{"formula": "CuBO2", "sg": "I-42d", "case": "Ni on Cu's site", "xc": "r²SCAN with HSE06 band edges", "(0/+1) charge transition level above the VBM [eV]": 1.55, "(0/+1) charge transition level below the CBM [eV]": 1.35}
{"formula": "MgSb2F12", "sg": "C2", "xc": "r²SCAN+rVV10", "exfoliation energy per unit area [meV/Å^2]": 14.9, "energy of exfoliation [meV/atom]": 20, "exfoliation energy from a more stable stacking [meV/Å^2]": 15.1}
{"formula": "Ba2CaH6O16P4(011) surface", "sg": "P21/c", "case": "terminated by H (out of BaHO2) over BaO2 (out of BaHO2) and HO", "xc": "DFT (r2SCAN)", "surface energy γ [J/m2]": 0.38}
{"formula": "Cu3S3TeV(10-11) surface", "sg": "R3m", "case": "terminated by half a layer of Cu over Te, from the bulk band edges", "xc": "hybrid DFT (HSE06)", "electron affinity [eV]": 2.99}
{"formula": "cristobalite-like germanium diselenide", "sg": "I-42d", "case": "vacancy on the Se sublattice", "xc": "r²SCAN+rVV10 with HSE06 band edges", "ZPL (h⁺ capture at q = -1) [eV]": 1.37, "lattice relaxation energy for hole capture by the -1 charge state [eV]": 0.35, "average phonon energy for hole capture in charge state -1 [meV]": 17, "lower bound on the Huang–Rhys factor S for hole capture in charge state -1": 20.4, "crossing-point barrier for nonradiative multiphonon hole capture by the center in charge state -1 [eV]": 0.74, "luminescence band maximum for radiative capture of a hole by the defect with charge -1 [eV]": 1.02}
{"formula": "BCu2InSe4(110) surface", "sg": "I-4", "case": "terminated by Se over CuIn, from the bulk band edges", "xc": "DFT (r2SCAN)", "ionization energy [eV]": 5.08}
{"formula": "NiPt3", "sg": "P63/mmc", "case": "(10-10) surface, ending in 2 Pt over NiPt", "xc": "DFT (r2SCAN)", "vacuum work function [eV]": 5.28}
{"formula": "bismuth ruthenium oxide BiRuO5", "sg": "P1", "case": "(001) facet, terminated by O over 2 O, from the bulk band edges", "xc": "r²SCAN+rVV10", "ionization energy [eV]": 6.98}